Computed values

compound  symmetry  system  theory  remark  E$_{form}$ [eV]
zirconium tungsten germanide (ZrWGe)  Pnma, no. 62  point defect He$_{\mathrm{i}}$[0], 24-atom cell, from the pure elements  PET-OMAD-S (machine-learned potential)  -  3.48
YAM (Y$_4$Al$_2$O$_9$)  -  point defect V$_{\mathrm{Y}}$[0] (site 4 of 4), 60-atom cell, from the pure elements  SevenNet-0 (machine-learned potential)  -  12.76
barium cadmium antimonide (Ba$_2$Cd$_2$Sb$_3$)  C2/m, no. 12  point defect V$_{\mathrm{Cd}}$[0] (site 2 of 2), 28-atom cell, from the pure elements  HSE06 hybrid DFT  doubtful: it includes the strain energy of another functional's geometry  2.00
Y-Cu-Al compound YCuAl  P$\bar{6}$2m, no. 189  point defect V$_{\mathrm{Cu}}$[0] (next to 6 Al and 3 Y), 27-atom cell, from the pure elements  DFT (PBEsol)  -  1.49
Ir-Cu compound IrCu$_3$  P6$_3$/mmc, no. 194  point defect V$_{\mathrm{Ir}}$[0], 24-atom cell, Cu-rich  r2SCAN-L  doubtful: it includes the strain energy of another functional's geometry  0.68
ordered Sn$_{0.125}$Ge$_{0.25}$Si$_{0.625}$  I$\bar{4}$2m, no. 121  point defect Si$_{\mathrm{Ge}}$[0], 32-atom cell, from the pure elements  DFT-LDA  doubtful: it includes the strain energy of another functional's geometry  0.01
cesium barium tin sulfide (Cs$_2$BaSn$_2$S$_4$)  C2/m, no. 12  point defect V$_{\mathrm{Cs}}$[0], 27-atom cell, from the pure elements  HSE06 hybrid DFT  doubtful: it includes the strain energy of another functional's geometry  2.13
barium rhodium antimonide (Ba$_6$RhSb$_2$)  P31m, no. 157  point defect Rh$_{\mathrm{Sb}}$[0], 27-atom cell, from the pure elements  HSE06 hybrid DFT  doubtful: it includes the strain energy of another functional's geometry  2.45